First-principles data

orthorhombic La2RhPt9 intermetallic (Cmmm, No. 65)
functional: DFT-r2SCAN
states at the Fermi level per eV per atom of its element (La 5d): 0.21
states at the Fermi level per eV per atom of its element (La 4f): 0.058
states at the Fermi level per eV per atom of its element (Rh 4d): 1.27
states at the Fermi level per eV per atom of its element (Pt 5d): 0.60

tetragonal LaAu4In2 intermetallic (I4/mmm, No. 139)
functional: DFT-r2SCAN
states at the Fermi level per eV per atom of its element (La 5d): 0.52
states at the Fermi level per eV per atom of its element (La 4f): 0.089
states at the Fermi level per eV per atom of its element (Au 5d): 0.058
states at the Fermi level per eV per atom of its element (In 5s): 0.029
states at the Fermi level per eV per atom of its element (In 5p): 0.33

monoclinic Sc6ZrIn3 intermetallic (P2_1/m, No. 11)
functional: DFT-r2SCAN
states at the Fermi level per eV per atom of its element (Sc 3d): 0.96
states at the Fermi level per eV per atom of its element (Zr 4d): 0.90
states at the Fermi level per eV per atom of its element (In 5s): 0.018
states at the Fermi level per eV per atom of its element (In 5p): 0.27

cubic Mo6AlSn intermetallic (Pm-3, No. 200)
functional: DFT-r2SCAN
states at the Fermi level per eV per atom of its element (Mo 4d): 0.65
states at the Fermi level per eV per atom of its element (Al 3p): 0.13
states at the Fermi level per eV per atom of its element (Sn 5s): 0.010
states at the Fermi level per eV per atom of its element (Sn 5p): 0.12

orthorhombic Sc5TiZn6 intermetallic (Cmmm, No. 65)
functional: DFT-r2SCAN
states at the Fermi level per eV per atom of its element (Sc 3d): 1.02
states at the Fermi level per eV per atom of its element (Ti 3d): 0.88
states at the Fermi level per eV per atom of its element (Zn 3d): 0.016

orthorhombic CaLaAgSi3 (calcium lanthanum silver silicide) (Fmmm, No. 69)
functional: DFT-r2SCAN
states at the Fermi level per eV per atom of its element (Ca 3d): 0.37
states at the Fermi level per eV per atom of its element (La 5d): 1.30
states at the Fermi level per eV per atom of its element (La 4f): 0.073
states at the Fermi level per eV per atom of its element (Ag 4d): 0.075
states at the Fermi level per eV per atom of its element (Si 3p): 0.24

orthorhombic NiInZrSe3 (nickel indium zirconium selenide) (Cmcm, No. 63)
functional: DFT-r2SCAN
states at the Fermi level per eV per atom of its element (Ni 3d): 1.12
states at the Fermi level per eV per atom of its element (In 5s): 0.067
states at the Fermi level per eV per atom of its element (In 5p): 0.034
states at the Fermi level per eV per atom of its element (Zr 4d): 0.20
states at the Fermi level per eV per atom of its element (Se 4p): 0.20

tetragonal LaAgAl3 intermetallic (I4mm, No. 107)
functional: DFT-r2SCAN
states at the Fermi level per eV per atom of its element (La 5d): 0.48
states at the Fermi level per eV per atom of its element (La 4f): 0.053
states at the Fermi level per eV per atom of its element (Ag 4d): 0.037
states at the Fermi level per eV per atom of its element (Al 3p): 0.18

monoclinic Na3Zn2PdO6 (sodium zinc palladium oxide) (C2/m, No. 12)
functional: DFT-r2SCAN
states at the Fermi level per eV per atom of its element (Zn 3d): 0.41
states at the Fermi level per eV per atom of its element (Pd 4d): 0.84
states at the Fermi level per eV per atom of its element (O 2p): 0.90

Y4SnPS2 (P2/m)
functional: DFT-r2SCAN
states at the Fermi level per eV per atom of its element (Y 4d): 0.42
states at the Fermi level per eV per atom of its element (Sn 5s): 0.002
states at the Fermi level per eV per atom of its element (Sn 5p): 0.28
states at the Fermi level per eV per atom of its element (P 3p): 0.064
states at the Fermi level per eV per atom of its element (S 3p): 0.062

rhombohedral GaSn2Bi intermetallic (R3m, No. 160)
functional: r²SCAN+rVV10
states at the Fermi level per eV per atom of its element (Ga 4s): 0.061
states at the Fermi level per eV per atom of its element (Ga 4p): 0.30
states at the Fermi level per eV per atom of its element (Sn 5s): 0.068
states at the Fermi level per eV per atom of its element (Sn 5p): 0.35
states at the Fermi level per eV per atom of its element (Bi 6s): 0.039
states at the Fermi level per eV per atom of its element (Bi 6p): 0.44

orthorhombic Hf6FeCo5 intermetallic (Immm, No. 71)
functional: DFT-r2SCAN
states at the Fermi level per eV per atom of its element (Hf 5d): 0.41
states at the Fermi level per eV per atom of its element (Fe 3d): 0.29
states at the Fermi level per eV per atom of its element (Co 3d): 0.16

tetragonal Sr2Ca4Bi3F2 (strontium calcium bismuth fluoride) (I4/mmm, No. 139)
functional: r²SCAN+rVV10
states at the Fermi level per eV per atom of its element (Sr 4d): 0.95
states at the Fermi level per eV per atom of its element (Ca 3d): 0.68
states at the Fermi level per eV per atom of its element (Bi 6s): 0.006
states at the Fermi level per eV per atom of its element (Bi 6p): 0.044
states at the Fermi level per eV per atom of its element (F 2p): 0.029

orthorhombic V2WCr2 intermetallic (Cmcm, No. 63)
functional: DFT-r2SCAN
states at the Fermi level per eV per atom of its element (V 3d): 0.79
states at the Fermi level per eV per atom of its element (W 5d): 0.35
states at the Fermi level per eV per atom of its element (Cr 3d): 0.59

orthorhombic RbYbGaTe3 (rubidium ytterbium gallium telluride) (Cmcm, No. 63)
functional: r²SCAN+rVV10
states at the Fermi level per eV per atom of its element (Yb 5d): 0.038
states at the Fermi level per eV per atom of its element (Yb 4f): 3.69
states at the Fermi level per eV per atom of its element (Ga 4s): 0.15
states at the Fermi level per eV per atom of its element (Ga 4p): 0.085
states at the Fermi level per eV per atom of its element (Te 5s): 0.008
states at the Fermi level per eV per atom of its element (Te 5p): 0.072

BaCuMnSe3 (Cmcm)
functional: DFT-r2SCAN
states at the Fermi level per eV per atom of its element (Ba 5d): 0.11
states at the Fermi level per eV per atom of its element (Cu 3d): 0.54
states at the Fermi level per eV per atom of its element (Mn 3d): 0.32
states at the Fermi level per eV per atom of its element (Se 4p): 0.61

orthorhombic Sc3Ni2Si3 (scandium nickel silicide) (Cmcm, No. 63)
functional: DFT-r2SCAN
states at the Fermi level per eV per atom of its element (Sc 3d): 0.42
states at the Fermi level per eV per atom of its element (Ni 3d): 0.28
states at the Fermi level per eV per atom of its element (Si 3p): 0.16

orthorhombic Mg3TcN4 (magnesium technetium nitride) (Pmn2_1, No. 31)
functional: DFT-r2SCAN
states at the Fermi level per eV per atom of its element (Tc 4d): 1.14
states at the Fermi level per eV per atom of its element (N 2p): 0.26

tetragonal ordered MgIn4.5Ga0.5 (P4/mmm, No. 123)
functional: DFT-r2SCAN
states at the Fermi level per eV per atom of its element (In 5s): 0.13
states at the Fermi level per eV per atom of its element (In 5p): 0.29
states at the Fermi level per eV per atom of its element (Ga 4s): 0.15
states at the Fermi level per eV per atom of its element (Ga 4p): 0.31

tetragonal TaV2Au2 intermetallic (I4/mmm, No. 139)
functional: DFT-r2SCAN
states at the Fermi level per eV per atom of its element (Ta 5d): 0.60
states at the Fermi level per eV per atom of its element (V 3d): 0.72
states at the Fermi level per eV per atom of its element (Au 5d): 0.086

tetragonal ScNiP2 (scandium nickel phosphide) (P4/nmm, No. 129)
functional: DFT-r2SCAN
states at the Fermi level per eV per atom of its element (Sc 3d): 0.54
states at the Fermi level per eV per atom of its element (Ni 3d): 1.09
states at the Fermi level per eV per atom of its element (P 3p): 0.36

monoclinic La6Sb5Te (C2/m, No. 12)
functional: r²SCAN+rVV10
states at the Fermi level per eV per atom of its element (La 5d): 0.35
states at the Fermi level per eV per atom of its element (La 4f): 0.045
states at the Fermi level per eV per atom of its element (Sb 5s): 0.001
states at the Fermi level per eV per atom of its element (Sb 5p): 0.061
states at the Fermi level per eV per atom of its element (Te 5s): 0.001
states at the Fermi level per eV per atom of its element (Te 5p): 0.037

tetragonal Hf2Ni4AlSi3 (hafnium nickel aluminum silicide) (P-4m2, No. 115)
functional: DFT-r2SCAN
states at the Fermi level per eV per atom of its element (Hf 5d): 0.69
states at the Fermi level per eV per atom of its element (Ni 3d): 0.52
states at the Fermi level per eV per atom of its element (Al 3p): 0.17
states at the Fermi level per eV per atom of its element (Si 3p): 0.26

orthorhombic Sr3Au2In3 intermetallic (Cmcm, No. 63)
functional: DFT-r2SCAN
states at the Fermi level per eV per atom of its element (Sr 4d): 0.61
states at the Fermi level per eV per atom of its element (Au 5d): 0.094
states at the Fermi level per eV per atom of its element (In 5s): 0.044
states at the Fermi level per eV per atom of its element (In 5p): 0.90